HISS predicts that HgSn$_{3}$SbAs (P2$_{1}$/m) has a calculated E$_{g}$ of 0.0 eV.
HISS gives a (010) slab of niobium platinum silicide (NbPtSi) (Pnma) (5.7 Å film) a calculated E$_{g}$ of 0.0 eV.
r2SCAN meta-GGA gives a $\mathrm{V_{Ge}}^{0}$ center (site 4 of 5) in Ge$_{5}$Si$_{5}$C$_{2}$ (P1) (24-atom cell) an average outward displacement of the defect's nearest neighbors of -0.237 angstrom and a largest host-atom relaxation distance of 0.883 angstrom.
r2SCAN meta-GGA gives a $\mathrm{Pb_{Si}}$ center in A15 V$_{3}$Si (12.5% Pb) a density of states N(E) averaged over approximately E$_{F}$ ± 0.4 eV of 1.076 states/eV per atom.